Calculated properties

bare, unpassivated (110) RuAl, Cl atom (in Cl3W; bonded to W, and to Ru of the surface) of reacted WCl5 (split into Cl3W (on Al and Ru) and 2 × Cl (on Al and Ru)), θ = 1.00 nm⁻² by r²SCAN ΔSCF on r²SCAN+rVV10 geometries (remark: its lab check passed, but had no case like this; other products may be lower) -> Cl 2p3/2 core-level binding energy (CLBE, Fermi-level reference, aligned to one measured peak) 198.67 eV
Si(100)-(2×1), with one OH and one H on each dimer, and every OH on the same side of the row, Cl atom (in AlCl; bonded to Al) of the adsorbed product of the step O-H* + O-AlCl2* → (O)2AlCl* + HCl (earlier: AlCl3 monomer binds at O-H and loses Cl as HCl), coverage 0.85 per nm² by r²SCAN ΔSCF on r²SCAN+rVV10 geometries (remark: its lab check passed, but had no case like this; the product may have lower forms) -> Cl 2p3/2 binding energy (referenced to the vacuum level of the adsorbate-free surface, calibrated to one measured line) 204.76 eV